First-principles data

| Compound | Method | Remark | log10 k_fwd (s⁻¹) at 200 °C | log10 k_fwd (s⁻¹) at 300 °C | log10 k_fwd (s⁻¹) at 400 °C |
|---|---|---|---|---|---|
| H loss from cyclo[CH(CH2CH3)CH2CH2CH2CH2]* to the surface, giving cyclo[C(CH2CH3)CH2CH2CH2CH2]* + H*, on Ir(100) | harmonic transition-state theory on RPBE//rev-vdW-DF2 | the reactant is unbound in this method, so this means little | 2.7 | 4.4 | 5.7 |